Calculated properties

We ran PBE0-D3(BJ) on gaseous AsCl2(NHMe) and found that its min. d(As-Cl) (central atom–ligand) is 2.180 angstrom, its longest arsenic-chlorine distance from centre to ligand is 2.215 angstrom, its coordination bond length As-N, central atom to ligand is 1.802 angstrom, its IAO partial charge of the central As atom is 0.86 e and its q(As) of the central atom from Bader analysis is 1.43 e.
When the gas-phase DEA channel SiH(OH)3 + e⁻ → SiH(OH)2 + OH⁻ is calculated with r2SCAN-D4//ωB97X-D3(BJ) (remark: not checked against measurements), the 0 K thermochemical limit for the reaction is 3.92 eV.
When the etch step (*Ge)(*GeH)(*Si)Si(OH) + HBr(g) → (*Ge)(*GeH)SiBr(OH) + *SiH (HBr breaking the Si-Si back bond) on dimer-reconstructed (100) face of Si0.5Ge0.5 with OH bound to each dimer's silicon atom and H to its germanium partner, alternating sides along the row (initial d(Si–O) = 1.66 Å, d(Si–Si) = 2.36 Å, d(Si–Ge) = 2.40 and 2.47 Å at the reacting Si, 2.36 Å bond cleaved, 1.22 nm² supercell) is calculated with transition-state theory on HSE06-D3(BJ)//r2SCAN+rVV10 (remark: r2SCAN+rVV10 missed its lab check on barriers; a lower path may exist; one random arrangement of the alloy; other bonds change too), the log10 reaction rate (s⁻¹ per free site, from gas, 1 Torr, 25 °C) is -11.0, the log10 reaction rate (s⁻¹ per free site, from gas, 1 Torr, 250 °C) is -5.2, the log10 reaction rate (s⁻¹ per free site, from gas, 1 Torr, 600 °C) is -2.1, the log10 of the elementary-step rate constant in s⁻¹ from the adsorbed state at T = 25 °C is -8.4, the log10 of the elementary-step rate constant in s⁻¹ from the adsorbed state at T = 250 °C is 0.8 and the log10 of the elementary-step rate constant in s⁻¹ from the adsorbed state at T = 600 °C is 5.7.
When H2S adsorbed on fluorinated monoclinic ZrO2(001), with 7.5 bridging F per nm² (coverage 0.93 per nm², intact) is calculated with rev-vdW-DF2//r2SCAN+rVV10 (remark: not checked against measurements), the adsorbate binding energy E_b (more negative = stronger binding) is -0.77 eV.
When thermal ALD of CoSi on Co/Si-terminated CoSi(100) using Co(CH2CHCH2)(CO)3, SiH4 and H2 in sequence (doses: 10 Pa for 2 s then 100 Pa for 10 s then 100 Pa for 10 s, with 5 s purges) is calculated with a mean-field microkinetic model on optB88-vdW//rev-vdW-DF2 (worse than guessing on published processes) (remark: this model missed its lab check; growth from the precursor alone may be false; the model has no sink for the precursor's carbon, so any that stays limits growth; self-limited growth, off the film's composition, with solid SiO2 favoured), the net GPC (Co, 100 °C) is 0.56 atoms/nm² and the net GPC (Si, 100 °C) is 1.1 atoms/nm².
We ran CCSD(T)//ωB97X-D3(BJ) on the dissociative (e,2e) reaction of gas-phase GeF3I leading to neutral GeF2I and the F⁺ ion (remark: not checked against measurements) and found that its 0 K thermochemical limit for the reaction is 22.55 eV.
When Si-site Mn (Mn_Si) in 4H-SiC (minimum-energy configuration at every charge state) is calculated with HSE06 (remark: a doubtful electronic state; it may have changed its form; not checked against measurements), the ΔE^f (q = -1, E_F = E_v, σ ∥ [100], ε = -1%) is -54 meV.
When an O atom (bonded to 1 In, 1 Ga and 2 Zn; 3.67 Å from the defect) at interstitial H (charge +1; as a hydroxyl; nearest metals Zn at 2.4 Å, In at 2.6 Å, Ga at 2.6 Å, In at 2.8 Å and In at 2.9 Å) in amorphous InGaZnO4 quenched at 270 K/ps is calculated with r2SCAN (remark: such values missed their lab check; a learned potential made the glass), the nuclear quadrupole coupling constant C_Q of ¹⁷O is -2.23 MHz and the quadrupolar asymmetry is 0.62.